First-principles data

At the r2SCAN meta-GGA level, Ru at the Σ5 symmetric tilt grain boundary on the (310) plane with [001] tilt axis in fcc Cu (substituting for Cu 2.1 Å from the boundary plane, one solute atom per 0.81 nm²) (remark: this method missed its lab check) shows a segregation energy from a substitutional site in bulk Cu (negative if bound) of -0.06 eV.